First-principles data

[RPBE//rev-vdW-DF2] loss of one H atom from adsorbed Ir(CH2CHCH2)3 to the Ir(111) surface, leaving Ir(CH2CHCH2)2(CH2CCH2)* and H* (remark: this method puts whole depositions too far uphill): reaction energy at infinite separation of the adsorbed species = -1.73 eV
[scalar-relativistic r2SCAN] isolated neutral Ne–Y diatomic system, energetically lowest electronic state obtained: energy separation of the two lowest-lying electronic configurations found at an internuclear distance of 1.1 Å = 0.61 eV, energy separation of the two lowest-lying electronic configurations found at an internuclear distance of 1.2 Å = 0.84 eV, energy separation of the two lowest-lying electronic configurations found at an internuclear distance of 1.3 Å = 0.94 eV, energy separation of the two lowest-lying electronic configurations found at an internuclear distance of 1.4 Å = 0.91 eV, energy separation of the two lowest-lying electronic configurations found at an internuclear distance of 1.5 Å = 0.75 eV, energy separation of the two lowest-lying electronic configurations found at an internuclear distance of 1.6 Å = 0.57 eV
[r2SCAN+rVV10] layered hexagonal (held flat) AlN with Ga on 16.7% of the cation sites, stress-free, one quasi-random Al40Ga8N48 cell: mean qB(Al) = 2.53 e, mean qB(Ga) = 1.74 e, mean qB(N) = -2.40 e
[r2SCAN] TaC (B1) Σ17[001](410) STGB (remark: not checked against measurements): work of separation from the relaxed surface energies of the pristine crystal = 1.92 J m-2, perfect-crystal cleavage energy for the planes of the boundary = 4.19 J m-2
[r2SCAN] amorphous In-Zn oxide (In:Zn = 1:2), In atom (neighbours O at 2.03, 2.15, 2.23 and 2.23 Å; H at 1.79 Å; nearest metal Zn at 2.87 Å; 1.79 Å from the defect) at an O vacancy holding one H (charge -1; as H on metal; the missing O was bonded to 4 In; nearest metals In at 1.9 Å, In at 2.2 Å, In at 2.3 Å, In at 2.7 Å and Zn at 2.9 Å) (remark: not checked against measurements; a learned potential made the glass; it may ionize in a larger cell; metals trap two of the electrons, and in HSE06 such forms are almost never as stable as charge +1; without the cell's charged background, about 0.2 eV higher per unit of positive charge; with the core hole its sign may differ): In 1s binding energy shift in the initial-state approximation, relative to the In mean in the pristine film = 0.20 eV, initial-state indium 1s core-electron binding energy minus that of the same atom without the defect = 0.06 eV
[LDA] perovskite compound BaZrO3, (001) epilayer, biaxial strain 0%, SG C2/m, pseudocubic a ≤ b, single domain, T = 0 K, const. strain (remark: not checked against measurements; its symmetry isn't settled): smallest principal static dielectric constant εs,min = 45.1, intermediate principal static relative permittivity = 52.5, largest principal static dielectric constant = 53.0
[r2SCAN+rVV10] pristine copper (111) substrate, C atom (in C2H6N; bonded to 3 H and N; one of 2 alike) of the adsorbed product of the step SiMe3* → SiMe2* + Me* (earlier: SiMe3(NMe2) dissociates at its bond to NMe2), coverage 1.14 × 10¹⁴ cm⁻² (remark: the product may have lower forms): C–H bond length = 1.10 angstrom, C–N bond length = 1.46 angstrom, vertical offset Δz from the highest non-H atom of the pre-adsorption surface = 2.6 angstrom
[transition-state theory on ωB97M-V//r2SCAN+rVV10] a-SiO2 with a surface OH coverage of 4.1 per nm², reaction O-H* + Hf(MeCp)2Me(OMe) → O-Hf(MeCp)2Me* + MeOH (Hf(MeCp)2Me(OMe) = methoxo(methyl)bis(methylcyclopentadienyl)hafnium) at a full inhibitor layer of butylphosphonic acid (bound by BuPO3H2 + OH* → PC4H10O3* + H2O; 3.4 per nm²), less one molecule per cell,, 1.45 nm² periodic slab, gas held at 10 Pa (remark: not checked against measurements; a spectator ligand has slipped on or left its metal; from a constrained structure, not a true saddle; one patch of a glass that a learned potential made; the slab has a lower form; with estimated vibrations): log10 of the first-order rate constant for reaction of the adsorbed species, in s⁻¹, at 250 °C = -3.2
[optB88-vdW//rev-vdW-DF2] reaction Si3H8* + Cl* → SiH3SiH2SiH2* + HCl* on Si-terminated CoSi2(111) (remark: the same calculation in rev-vdW-DF2 missed its lab check; an adsorbed state has a lower form, perhaps behind a barrier; a lower path, on which other bonds change too, may exist; a lower minimum lies just before the saddle; DFT didn't follow the whole path): reaction barrier referenced to the separately adsorbed reactants = 1.13 eV
[HISS] near-interface N dangling bond with three Ga back bonds for Si3N4 on polar-oriented Al0.25Ga0.75N, interface 2 (Si3N4 on N-polar Al0.25Ga0.75N(000-1)), 1.0 Å into the Al0.25Ga0.75N (remark: one site in one model; the same calculation in HSE06 failed its lab check on Si and SiC): (0/-1) charge transition level above the VBM of Al0.25Ga0.75N = 2.01 eV
[LAK on r2SCAN geometries] amorphous InGaZnO_x (In/Ga/Zn molar ratio 5/1/3), Ga atom (neighbours O at 1.82, 1.86 and 1.87 Å; nearest metal Zn at 2.63 Å; 1.84 Å from the defect) with the most spin in its sphere at an O vacancy (charge +1; the missing O was bonded to 2 In, 1 Ga and 1 Zn; nearest metals Ga at 1.8 Å, Zn at 2.0 Å, In at 2.5 Å, In at 3.0 Å and Ga at 3.5 Å) (remark: not checked against measurements; a learned potential made the glass; the isotropic part lacks core polarization; this form is never the stable one in HSE06): ⁶⁹Ga isotropic hyperfine coupling constant = 1380 MHz, principal hyperfine parameter Aii(⁶⁹Ga), smallest by absolute value = 1302 MHz, ⁶⁹Ga hyperfine coupling Ayy (intermediate-magnitude principal value) = 1303 MHz, ⁶⁹Ga hyperfine coupling Azz (largest-magnitude principal value) = 1534 MHz
[ωB97X-D3(BJ)] gaseous MoO2Cl(NEt2)⁻, doublet, anion of: chloro(diethylamido)dioxomolybdenum: r(Mo-O) (center to ligand) = 1.715 angstrom, d(Mo–Cl) = 2.384 angstrom, d(Mo–N) = 1.982 angstrom, Cl–Mo–N angle = 96 deg, smallest chlorine–molybdenum–oxygen angle = 113 deg, largest ∠Cl–Mo–O = 114 deg
[transition-state theory on rev-vdW-DF2//r2SCAN+rVV10] clean (110) surface of molybdenum, reaction MoO2Cl2 → MoO2Cl* + Cl* at a full inhibitor layer of HCOOH (bound by HCOOH → CHO2* + ½ H2; 7.2 per nm²), less one molecule per cell,, 1.54 nm² periodic slab, gas held at 10 Pa (remark: not checked against measurements; with estimated vibrations): Arrhenius activation energy of the reaction from the adsorbed state at 400 °C = 0.79 eV, log10 of the first-order rate constant for reaction of the adsorbed species, in s⁻¹, at 400 °C = 7.3, log10(k_−1/s⁻¹) for the reverse step at 400 °C = 12.6, log10(forward TOF / s⁻¹) at 400 °C, without the back reaction = 4.1
[r2SCAN molecular dynamics] bare α-Al2O3(1-102), recoil ejection of Al from the surface, Al atom 0.41 Å below the topmost atom, with 5 Al-O bonds to the surface, 19.8 eV recoil along the outward surface normal, 1.22 nm² cell, 0 K, single trajectory: ΔE_pot at 42.14 fs = 12.79 eV, ΔE_pot at 51.17 fs = 13.63 eV, ΔE_pot at 61.05 fs = 14.06 eV, ΔE_pot at 71.77 fs = 14.19 eV, ΔE_pot at 83.26 fs = 14.66 eV
[rev-vdW-DF2//r2SCAN+rVV10] HF adsorbed on GaAs(100)-(2×2), ending in As-S pairs, adsorbed without dissociation, 0.78/nm² (remark: not checked against measurements): adsorption energy E_ads (negative = exothermic) = -0.35 eV
[HSE06 on r2SCAN geometries] amorphous InGaZnO_x (In/Ga/Zn molar ratio 1/3/6), O atom (bonded to 1 In and 3 Zn; 3.33 Å from the defect) at an O vacancy (charge 0; the missing O was bonded to 4 Zn; nearest metals Zn at 1.6 Å, Zn at 1.7 Å, Zn at 1.8 Å, Zn at 1.9 Å and Zn at 2.7 Å) (remark: such values missed their lab check; a learned potential made the glass): ¹⁷O quadrupolar coupling constant C_Q = -4.20 MHz
[PBE0-D3(BJ)/SMD//B3LYP-D4] aqueous oxidation of the Si-H bond of Si(BH3⁻)(SiH3)(OH)-H (a cluster model of silicon with boron) by peracetic acid, extra explicit H2O: 3, etchant: 1 mol/L, mechanism: one-step oxidation (remark: this method missed its lab check): G(reactant complex) − G(separated reactants) at 25 °C = 16.3 kJ mol⁻¹, Gibbs free energy of the transition state (Si–O and H–O formation, Si–H and O–O cleavage) relative to the separated reactants at 25 °C = 80.7 kJ mol⁻¹, free energy of the product complex with respect to the isolated reactants at 25 °C = -422.9 kJ mol⁻¹
[scalar-relativistic Hartree-Fock] isolated neutral Fe–Rh diatomic system, pair energy minus the sum of the isolated-atom energies, lowest state found (remark: not checked against measurements): energy relative to the separated atoms at R = 1.2 Å = 45.61 eV, energy relative to the separated atoms at R = 1.3 Å = 30.89 eV, energy relative to the separated atoms at R = 1.4 Å = 20.75 eV, energy relative to the separated atoms at R = 1.5 Å = 14.20 eV, energy relative to the separated atoms at R = 1.6 Å = 9.799 eV, energy relative to the separated atoms at R = 1.8 Å = 4.499 eV
[HSE06] baddeleyite-type hafnium(IV) oxide, substitutional Mo on the Hf site, net magnetization 2 μB (q = 0), 3 μB (q = -1) (remark: the host also self-traps holes; such values missed their lab check): luminescence band width at 0 K for capture of a hole by the defect with charge -1 = 0.51 eV
[r2SCAN on r2SCAN+rVV10 geometries] hydroxylated anatase TiO2(001) surface (4.7 terminal OH/nm²), Cl atom (in Cl2HOTi; bonded to Ti; one of 2 alike) of the adsorbed product of the step O-TiCl3* + H2O → O-TiCl2(OH)* + HCl (earlier: TiCl4 binds at O-H and loses Cl as HCl), coverage 0.78 × 10¹⁴ cm⁻² (remark: the real surface's full reconstruction is left out; the product may have lower forms): Bader effective charge of chlorine in the ground state = -0.55 e, QTAIM charge of Cl in the presence of the core hole, including the hole's charge = 0.11 e, extra electrons in the adsorbate's Bader volumes with the core hole relative to the ground state (overestimate of charge transfer) = 0.26, spread of the Cl 2p3/2 initial-state shifts across like atoms (highest minus lowest) = 0.13 eV
[PBE0-D3(BJ)//ωB97X-D3(BJ)] the gas-phase dissociation PtOBr → PtO + Br (remark: not checked against measurements; a ground state's spin is unsure): 0 K bond dissociation energy = 2.89 eV
[r2SCAN] O-vacancy defect in a-In-Ga-Zn-O of metal composition In:Ga:Zn = 10:1:1 (atomic), sample #7, 177 atoms (remark: a learned potential made the glass; not checked against measurements; the highest saddle's energy is only estimated; corrected for the glass's own relaxation): migration energy for long-range transport measured from the global-minimum site, charge state +2 = 1.15 eV
[HSE06 on r2SCAN+rVV10 geometries] tetragonal (P42/nmc) Hf0.5Zr0.5O2 co-doped with 12.5 at.% Y and 12.5 at.% Nb (cation basis), 0 GPa, Hf12Zr12Y4Nb4O64 quasirandom supercell, single configuration (remark: not checked against measurements): energy of the highest filled state with respect to the polar Pca2_1 phase's, with the anions as the alignment reference = -0.11 eV, conduction band edge relative to that of the polar Pca21 phase, with levels aligned at the anions = 0.16 eV
[transition-state theory with Eckart tunneling on PW6B95-D3(BJ)//ωB97X-D3(BJ)] gas-phase reaction HF + cyclo[CH2SiH2CH2SiH2] → CH3SiH2CH2SiH2F, second reactant: a molecular model of a carbosilane ring of two Si; surface modeled: a low-k organosilicate (remark: not checked against measurements): log10 rate constant (cm3 molecule-1 s-1, 100 °C, high-P limit) = -26.3, log10 rate constant (cm3 molecule-1 s-1, 200 °C, high-P limit) = -23.5, log10 rate constant (cm3 molecule-1 s-1, 300 °C, high-P limit) = -21.5, log10 rate constant (cm3 molecule-1 s-1, 400 °C, high-P limit) = -20.2